ZrNi2Si2/GaN(0001) by r2SCAN with HSE06 band edges (remark: this method failed its lab check) => n-type Schottky barrier 0.57 eV, p-type Schottky barrier 2.59 eV
rock-salt NbN(100) on top of orthorhombic Zn2SnO4(001) [spinel (100)] by r2SCAN+rVV10 with HSE06 band edges (remark: this method failed a lab check: a barrier's change between two metals on one substrate) => n-type Schottky barrier -0.31 eV, p-type Schottky barrier 3.12 eV
S in place of Si at the interface of CoSi2(111) on Si(111), type B, 1.95×10¹⁴ per cm² by HSE06 hybrid DFT (remark: a lone dopant may differ; an idealized interface; the same calculation in r2SCAN failed its lab check) => electron injection barrier at the contact 0.40 eV, Schottky barrier height to p-type material, φBp 0.76 eV
body-centered cubic Ta(111) on top of monoclinic In6S7(001) by r2SCAN+rVV10 with HSE06 band edges (remark: this method failed a lab check: a barrier's change between two metals on one substrate) => n-type Schottky barrier -0.04 eV, p-type Schottky barrier 0.74 eV
Er5Si3/Si(111), with B segregated at the interface by r2SCAN with HSE06 band edges (remark: this method failed its lab check; 4f levels left out) => n-type Schottky barrier 0.21 eV, p-type Schottky barrier 0.91 eV
TiSi/Si(100), with As segregated at the interface by r2SCAN with HSE06 band edges (remark: this method failed its lab check) => n-type Schottky barrier 0.36 eV, p-type Schottky barrier 0.76 eV
Rh(111) on top of Hf-terminated SrHfO3(010) by r2SCAN+rVV10 with HSE06 band edges => n-type Schottky barrier 2.85 eV
Fd-3m LaPt2(110) on Fm-3m CaF2(110) by r2SCAN+rVV10 with HSE06 band edges (remark: this method failed a lab check: a barrier's change between two metals on one substrate) => n-type Schottky barrier 2.82 eV, p-type Schottky barrier 6.67 eV
Ti2Pd3/6H-SiC(0001) by r2SCAN with HSE06 band edges (remark: this method failed its lab check) => n-type Schottky barrier 1.24 eV, p-type Schottky barrier 1.67 eV
IrSi/Si(111), with B segregated at the interface by r2SCAN with HSE06 band edges (remark: this method failed its lab check) => n-type Schottky barrier 0.93 eV, p-type Schottky barrier 0.19 eV
hexagonal Pd2Ge(10-10) on top of cubic SrS(100) by r2SCAN+rVV10 with HSE06 band edges (remark: this method failed a lab check: a barrier's change between two metals on one substrate) => n-type Schottky barrier 1.33 eV, p-type Schottky barrier 2.08 eV
Cu(111) on top of BaWO4(101) by r2SCAN+rVV10 with HSE06 band edges => n-type Schottky barrier 3.08 eV
CuGa2/β-Ga2O3(010) by r2SCAN with HSE06 band edges (remark: this method failed its lab check) => n-type Schottky barrier 0.58 eV, p-type Schottky barrier 3.61 eV
TiOs/InAlP2(001) by r2SCAN with HSE06 band edges (remark: this method failed its lab check) => n-type Schottky barrier 0.97 eV, p-type Schottky barrier 1.26 eV
TiSi/Si(100), with Se segregated at the interface by r2SCAN with HSE06 band edges (remark: this method failed its lab check) => n-type Schottky barrier 0.35 eV, p-type Schottky barrier 0.77 eV
orthorhombic Ni2Si(001) on top of monoclinic As2Se3(010) by r2SCAN+rVV10 with HSE06 band edges (remark: this method failed a lab check: a barrier's change between two metals on one substrate) => n-type Schottky barrier 1.14 eV, p-type Schottky barrier 0.82 eV